Calculated properties

Task: estimate the r2SCAN+rVV10 result for a vacant O site at the 180° domain wall lying in the (010) plane of the polar o-phase (Pca2₁) of HfO2 (with the tetragonal pattern reversed and the polar layers in register, which is locally Pbca, at +1% biaxial strain across the polar axis, charge +2, defect at (0.25, 0.75, 0.25) of the non-polar parent's cell, 3-fold O site, one defect per 53 Å² of wall) (remark: not checked against measurements; uncorrected for its images' field, which can attract the wall).
Answer: trapping energy of the defect at the domain wall, positive if attractive -0.002 eV and absolute difference in defect energy between the two domains 0.000 eV

Task: estimate the r2SCAN+rVV10 result for Sc substituting for Al paired with an N vacancy at the 180° domain wall on (21-30) in wurtzite AlN (kinked IDB*, kink spacing 2½ cells, migrating by kink motion, charge state +1, defect at fractional coordinates (0.333, 0.667, 0) and (-0.333, 0.333, 0) of the nonpolar parent cell, one defect per 123 Å² of wall) (remark: not checked against measurements; uncorrected for its images' field, which can attract the wall).
Answer: trapping energy of the defect at the domain wall, positive if attractive 0.360 eV and absolute difference in defect energy between the two domains 0.000 eV